## C on Si's site with added H near the interface of nitrided SiO2 on 4H-SiC(11-20), 2.3 Å into the 4H-SiC from interface 1
HSE06 results
remark: one site in one model; the passivant doesn't stay bonded at the defect; this method missed its lab check
isotropic C-13 hyperfine parameter of the atom with the largest spin population, charge 0: 112.5 MHz